Simulation summary

According to LDA, a neutral Hf vacancy in ZnRuHf2 (P4/mmm) (32-atom cell, chemical potentials of the pure elements) (remark: doubtful: it includes the strain energy of another functional's geometry) has a formation energy of 3.28 eV. According to r²SCAN+rVV10+SOC, ZrTaN3 (Pnma) has a volume of 10.6 Å³/atom.